crystal & system & functional & remark & result \\
\hline
amorphous HfO2 with 6.7 OH per nm² & reaction O-H* + HfCl4 → O-HfCl3* + HCl at a full inhibitor layer of butyltrihydroxysilane (bound by Si(nBu)(OH)3 + OH* → SiC4H11O3* + H2O; 4.2 per nm²), 1.19 nm² cell & rev-vdW-DF2//r²SCAN+rVV10 & not checked against measurements; an unconfirmed saddle; one patch of a glass that a learned potential made; other bonds change too; the reference layer relaxed to a lower form & activation barrier relative to the adsorbed state 1.28 eV \\
β-Si3N4(0001) with 6.0 Cl and 6.0 NH per nm² & reaction N-H* + HfCl4 → N-HfCl3* + HCl, 1.50 nm² cell & rev-vdW-DF2//r²SCAN+rVV10 & r2SCAN+rVV10 missed its lab check on barriers; a lower path may exist & activation barrier relative to the adsorbed state 3.60 eV; E$_{TS}$ relative to the separated reactants 3.31 eV \\
amorphous SiO$_{2}$ with 4.1 OH per 100 Å² of surface & reaction Ir(MeCp)(chd) → Ir(MeCp)* + chd (Ir(MeCp)(chd) = (1,3-cyclohexadiene)(methylcyclopentadienyl)iridium), in-plane cell area 1.45 nm² & r²SCAN+rVV10 & this method missed its lab check on barriers; one patch of a glass that a learned potential made; the products lie above the transition state; the slab has a lower form & activation barrier relative to the adsorbed state 2.17 eV; E$_{TS}$ relative to the separated reactants 1.03 eV \\
bare TiN(100) surface & reaction C2H5S* → C2H5* + S* at a full inhibitor layer of diethyl sulfide (bound by Et2S → C2H5S* + C2H5*; 2.2 per nm²), in-plane cell area 1.78 nm² & rev-vdW-DF2//r²SCAN+rVV10 & r2SCAN+rVV10 missed its lab check on layers' densities and losses; the reference surface relaxed to a lower form & ΔE‡ 1.70 eV \\
bare Ru(0001) & reaction Ru(PhEt)(Et-chd) → Ru(PhEt)* + Et-chd* (Ru(PhEt)(Et-chd) = (1-ethyl-1,4-cyclohexadiene)(ethylbenzene)ruthenium) at a full inhibitor layer of (dimethylamino)trimethylsilane (bound by SiMe3(NMe2) → SiC5H14N* + ½ H2; 1.9 per nm²), 1.57 nm² cell & optB88-vdW//r²SCAN+rVV10 & not checked against measurements; from a constrained structure, not a true saddle; the inhibitors move aside, over an unknown barrier & activation barrier relative to the adsorbed state 2.88 eV \\